Computed values

When the etch step (*O)3SiF + HF(g) + H2O(g) → (*O)2SiF2 + *OH + H2O(g) (HF breaking the Si-O back bond, with H2O as the proton's relay) on amorphous SiO2 with 4.1 × 10¹⁴ F atoms/cm² (reacting Si: initial d(Si-F) = 1.56 Å, d(Si-O) = 1.61, 1.62, 1.64 Å, 1.64 Å bond broken, 1.45 nm² supercell) is calculated with r²SCAN+rVV10 (remark: one patch of a glass that a learned potential made; one site of one small amorphous model; the surface is metastable, as it has a lower form), the Si-F distance at the transition state (a bond that the reaction forms) is 1.73 Å, the transition-state O-H distance, shorter of the two bonds made is 1.02 Å, the O-H bond length at the saddle point, longer of two new bonds is 1.39 Å, the fluorine–hydrogen separation in the transition state for the bond that breaks is 1.49 Å, the oxygen–hydrogen separation in the transition state for the bond that breaks is 1.09 Å and the silicon–oxygen separation in the transition state for the bond that breaks is 1.78 Å.
When F_O-Sc_Hf in ordered Hf0.5Zr0.5O2 (Pc, no. 7) (polar orthorhombic phase, Hf and Zr in alternate (001) planes, charge -1, spin 1/2, on the O site with 2 Hf and 1 Zr at a mean 2.11 Å, about C1 symmetry, nucleus: Zr with 7 O at 2.06 to 2.26 Å, 3.52 Å from the atom with the most spin) is calculated with DD-PBE0 on HSE06 geometries (remark: not checked against measurements), the ⁹¹Zr quadrupole coupling constant C_Q is -21.6 MHz.
When Al_Si-Cr_i in diamond cubic silicon (charge 0, C3v symmetry, atom: the defect's Al, with 4 Si and 1 Cr as neighbours) is calculated with r2SCAN meta-GGA, the largest eigenvalue of the on-site force-constant matrix (all other atoms held fixed) is 18.8 eV/Å², the middle eigenvalue of the on-site force-constant matrix with all other atoms held fixed is 7.67 eV/Å² and the lowest eigenvalue of the single-atom Hessian (all other atoms frozen) is 7.50 eV/Å².
We ran rev-vdW-DF2//r²SCAN+rVV10 on the reaction SiH3* + H* → SiH2* + H2(g) (elimination from an adsorbed fragment; the group's H leaves with the other site's H) at the two atoms of one dimer (Si-SiH3 and Si-H) on otherwise H-saturated 3C-SiC(001)-2×1 slab (1.52 nm² supercell) (remark: not checked against measurements; the path's product lies well above the lowest) and found that its ΔE_rxn (separated products) is 2.54 eV, its reaction energy to the adsorbed products, before desorption is 2.46 eV and its E_des of the gaseous product is 0.08 eV.
When N on Si's site with added H near the interface of nitrided SiO2 on 4H-SiC(11-20) (2.3 Å from interface 1, 4H-SiC side) is calculated with HSE06 hybrid DFT (remark: one site in one model; one charge is only metastable; the passivant doesn't stay bonded at the defect; includes a wider rearrangement of the stack; this method missed its lab check), the ε(0/-1) − E_VBM, 4H-SiC is 5.84 eV and the ε(0/-2) − E_VBM, 4H-SiC is 4.36 eV.
When the bcc Mo(110) / 4 atomic planes of CsCl-type NiAl(110) / bcc Mo(110) junction (listed from the bottom up, matched at 6:4:6 surface cells, strained by up to 3.1%, each crystal's close-packed rows turned from the last one's by 16° then 16°) is calculated with PBEsol + Landauer transport (remark: the same calculation in r2SCAN missed its lab check on sharp joins of pure metals; an idealized interface), the area-normalized resistance is 2.47 fΩ m², the mean reflection coefficient for electrons is 74.2 % and the Landauer conductance per unit area is 0.3007 ×10¹⁵ S/m².
We ran PBEsol on HSE06 geometries on Be_B-Vac_B in h-boron nitride (at the measured lattice, charge -1, spin 1/2, about C1 symmetry, nucleus: B with 3 N at 1.39 to 1.45 Å, 1.39 Å from the atom with the most spin) and found that its isotropic ¹¹B hyperfine coupling constant is -8.84 MHz, its b(¹¹B) (A∥ = a + 2b) is 6.19 MHz, its ¹¹B nuclear quadrupole coupling eQV_zz/h is 3.31 MHz and its net spin within the atom's Voronoi cell is 0.010 electrons.
When the ligand transfer O* + SOF2 → O-SOF* + F*, which hands F to a top In atom (originally bonded to 5 O) on bare bixbyite In2O3(111) (1.78 nm² cell) is calculated with RPBE//r²SCAN+rVV10 (remark: not checked against measurements; a ligand has nearly transferred in the adsorbed state), the adsorption energy E_ads prior to reaction, with negative values for exothermic adsorption is 0.24 eV.
We ran r2SCAN meta-GGA on a Zn atom (bonded to 4 O; 2.46 Å from the defect) at an O vacancy with one H 3.0 Å away (charge -1; as H on metal; the missing O was bonded to 1 In and 3 Zn; the metals nearest to the vacant site are Zn at 1.4 Å, Zn at 1.5 Å, In at 2.1 Å, Zn at 2.5 Å and Zn at 3.2 Å) in a-InZnO (In:Zn = 1:3) (remark: such values missed their lab check; a learned potential made the glass; it may ionize in a larger cell; metals trap two of the electrons, and in HSE06 such forms are almost never as stable as charge +1; the sign means little, as η is near 1) and found that its QCC C_Q for Zn-67 is -23.8 MHz and its EFG tensor asymmetry is 0.97.
When gallium on the silicon site near the interface of SiO2 on polar-face GaN (1.3 Å into amorphous SiO2 from interface 2 (N face, (000-1), of GaN), site bonded to 1 N + 3 O) is calculated with r2SCAN meta-GGA (remark: one site in one model; shallow levels aren't counted), the stable charge state q at E_F = E_V (GaN) is 1 e and the stable defect charge state at E_F = E_C of GaN is -1 e.
We ran PBEsol on rescaled r²SCAN geometries on cleavage through a sheet of Se on Mo sites in the (100) plane of Mo (Im-3m) (2.52 Se per nm² or 1 per 4 primitive cells of the plane, neutral cell, cut between atomic planes 1.58 Å apart) (remark: the same calculation in r2SCAN missed its lab check; may be of another magnetic state) and found that its change in relaxed ideal work of fracture per Se atom (energy at the new surface minus that in the bulk, negative if embrittling) is -2.86 eV and its relative shift of the relaxed separation work from the pure-crystal value is -16.5 %.
We ran LAK on r²SCAN geometries on an H atom (neighbours Zn at 1.59 Å (which has 3 O), Ga at 1.87 Å (3 O); nearest O at 2.40 and 2.78 Å; H at 2.19 Å) at an O vacancy holding two H (charge 0; as two H on metals; the missing O was bonded to 2 Ga and 1 Zn; nearest metals Ga at 1.8 Å, Ga at 1.9 Å, Zn at 2.4 Å, Zn at 2.6 Å and Ga at 3.4 Å) in a-GaZnO (Ga:Zn = 1:1) (remark: such values missed their lab check, which had only other elements; a learned potential made the glass; includes a lasting rearrangement of the glass) and found that its ²H quadrupolar coupling constant (C_Q) is 0.073 MHz and its EFG tensor asymmetry is 0.23.
When a pair of neutral Lu atoms in vacuum (lowest state identified, spin-unrestricted SCF) is calculated with scalar-relativistic Hartree-Fock (remark: unlike r2SCAN's), the net number of unpaired spins at a separation of 0.9 Å is 2, the net number of unpaired spins at a separation of 1.2 Å is 4, the net number of unpaired spins at a separation of 2 Å is 4, the net number of unpaired spins at a separation of 2.2 Å is 4 and the net number of unpaired spins at a separation of 2.4 Å is 2.
We ran PBEsol ΔSCF on r²SCAN+rVV10 geometries on a Si atom (in SiH2; bonded to 2 H, and to 2 O of the surface) of reacted SiH2Cl2 (split into SiH2 (on O) and 2 × Cl (on La)) on hydroxylated hexagonal La2O3(0001), with 10.0 OH per nm² (coverage 0.83 per nm²) (remark: not checked against measurements; one of several forms of this termination; the surface is metastable, as it has a lower form; other products may be lower; a little less sure, as it converged slowly) and found that its Si 2p3/2 core-level shift relative to Si bonded to 2 H and 2 Cl in gas-phase SiH2Cl2 is -2.66 eV.
We ran CCSD(T)//ωB97X-D3(BJ) on the vapor-phase ligand metathesis of PtH(CH3)(CO)2 with AlH3 giving PtH2(CO)2 and AlH2(CH3) (remark: not checked against measurements) and found that its enthalpy of reaction at 298 K is -47.2 kJ/mol.
When the second intermediate in the aqueous cleavage of the Si-O bond of Si(OH)3-OH by HF (4 further explicit waters, etchant at 1 mol/L, associative path; at this point: adduct) is calculated with ωB97M-V/SMD//B3LYP-D4, the Wiberg bond order (WBO) of the silicon–oxygen bond to the leaving group is 0.42, the IAO-derived charge of the silicon center is 1.93 e, the IAO charge q(O) of the leaving atom is -0.73 e and the Wiberg bond index of the newly formed Si–F bond is 0.51.
We ran DFT-LDA on polar orthorhombic (Pca21) Hf0.75Zr0.25O2 with Ba on 6.25% of the cation sites and compensating vacancies on 3.12% of the O sites (stress-free, one quasi-random Hf23Zr7Ba2O62 cell) (remark: not checked against measurements) and found that its lattice parameter a is 5.234 Å, its unit-cell dimension along the b axis is 4.981 Å and its unit-cell edge c is 5.061 Å.
When (CH3)3CNH2* → CH3C(CH2)(CH3)NH2* + H* on Pt(111) is calculated with r²SCAN+rVV10//rev-vdW-DF2 (remark: not checked against measurements), the reaction energy for separately adsorbed reactants and products is -0.24 eV.
When interstitial Pb in a-SiN:H with 20 at.% H (electron chemical potential at midgap) is calculated with DD-PBE0 on r²SCAN geometries (remark: not checked against measurements; the glass is a bond-switching model; no lower charge was tried; the guest binds to a flaw of the glass in some cells), the preferred charge state is 0.00 e.
We ran harmonic transition-state theory on RPBE//rev-vdW-DF2 on the loss of one H atom from adsorbed CH3CH2I to the Ru(0001) surface, leaving CH3CHI* and H*, at a CO precoverage of 9.8 per nm² (supercell area of 1.02 nm²) (remark: further bonds break past the saddle; the reactant is unbound in this method, so this means little) and found that its log₁₀ of the forward rate constant k_f (s⁻¹) at 200 °C is -5.0, its log₁₀ of the forward rate constant k_f (s⁻¹) at 300 °C is -2.1 and its log₁₀ of the forward rate constant k_f (s⁻¹) at 400 °C is 0.0.
We ran HSE06 on r²SCAN geometries on Li_i at the As-terminated core of the 90° Shockley partial in cubic boron arsenide (F-43m, no. 216) (Burgers vector 1/6⟨112⟩, line along ⟨110⟩, glide plane (111), core structure: glide set, with the double-period reconstruction, one defect per 13.5 Å of line) (remark: the same calculation in r2SCAN missed its lab check in Si; includes the potential of a charged line, which depends on the cell; an electronic state is unsure) and found that its binding energy to the dislocation, positive if they attract, Fermi level 46% of the way up the gap, charge -2 at the core and +1 in the bulk is 1.02 eV and its defect–dislocation binding energy for q = +1, positive for attraction is -0.10 eV.
We ran rev-vdW-DF2 on an ordered monolayer of the carboxylic acid C13H26O2 (R-COOH → RCOO* + ½ H2, R = dodecyl) on clean Re(0001) single-crystal surface (5.08 molecules per square nanometre, with 1 in the computational cell) (remark: this kind of calculation missed its lab check; such changes were mostly too negative) and found that its change in work function after coating (Δφ) is -1.90 eV.
We ran r²SCAN+rVV10 on one O atom on freestanding h-BN monolayer with a Stone–Thrower–Wales defect (the relaxed defect's two sides differ, and one is called the upper, at its deepest site) (remark: bonds of the sheet break open; new bonds form within the sheet; the atom heals the defect) and found that its guest height above the sheet's central plane is 1.43 Å, its Bader net charge Q_O is -0.84 e, its local magnetic moment of O (PAW sphere) is 0.00 μ_B, its nearest-neighbor distance from guest O to sheet B is 1.47 Å, its nearest-neighbor distance from guest O to sheet N is 1.51 Å and its maximum atomic displacement in the sheet is 1.25 Å.
When an interface-adjacent O interstitial in the Al2O3/Al0.25Ga0.75N(0001) heterostructure (0.9 Å into the amorphous Al2O3 from interface 1, the Ga face, (0001), of Al0.25Ga0.75N against Al2O3, bonded to 3 Al at charge +1, bonded to 3 Al at charge -2, Fermi level at the VBM of Al0.25Ga0.75N, against O2 molecules) is calculated with HSE06 hybrid DFT (remark: one site in one model; the defect moves or rebonds away from this site; not checked against measurements), the formation energy for a defect charge of 0 is 0.74 eV.